First-principles data

Task: estimate the SevenNet-0 (machine-learned potential) result for SrAgIn (space group Imm2).
Answer: atomic volume 28.4 Å3/atom